## cubic magnesium nitride
the Wannier-Mott model (on r2SCAN's masses and permittivity) results
exciton binding energy in the hydrogenic Wannier model: 0.094 eV
exciton Bohr radius (Wannier-Mott model): 15.8 Å

## Ba3Ga3N5 in C2/c
the Wannier-Mott model (on r2SCAN's masses and permittivity) results
exciton binding energy in the hydrogenic Wannier model: 0.102 eV
exciton Bohr radius (Wannier-Mott model): 11.7 Å

## Hg3Ti2O7 in Cmc21
the Wannier-Mott model (on r2SCAN's masses and permittivity) results
exciton binding energy in the hydrogenic Wannier model: 0.101 eV
exciton Bohr radius (Wannier-Mott model): 9.7 Å

## perovskite calcium zirconium sulfide
the Wannier-Mott model (on r2SCAN's masses and permittivity) results
exciton binding energy in the hydrogenic Wannier model: 0.043 eV
exciton Bohr radius (Wannier-Mott model): 20.1 Å

## Ca3AsP2 in P-62m, #189
the Wannier-Mott model (on r2SCAN's masses and permittivity) results
exciton binding energy in the hydrogenic Wannier model: 0.155 eV
exciton Bohr radius (Wannier-Mott model): 6.2 Å

## SrTl2O4 in Pnma, #62
the Wannier-Mott model (on r2SCAN's masses and permittivity) results
exciton binding energy in the hydrogenic Wannier model: 0.063 eV
exciton Bohr radius (Wannier-Mott model): 19.4 Å

## Cd2SeS in P3m1
the Wannier-Mott model (on r2SCAN's masses and permittivity) results
exciton binding energy in the hydrogenic Wannier model: 0.036 eV
exciton Bohr radius (Wannier-Mott model): 33.9 Å